First-principles data

When the transition state of the gas-phase oxidative addition Ir(acac)(CO)2 + H2S → IrH(acac)(SH)(CO)2 (singlet path; acac: acetylacetonate) is calculated with ωB97X-D3(BJ), the S-H distance (breaking bond) is 1.59 Å, the S-H Mayer bond order (breaking bond) is 0.55, the Ir-S distance (forming bond) is 2.50 Å, the Ir-S Mayer bond order (forming bond) is 0.56, the Ir-H distance (forming bond) is 1.73 Å and the Ir-H Mayer bond order (forming bond) is 0.43.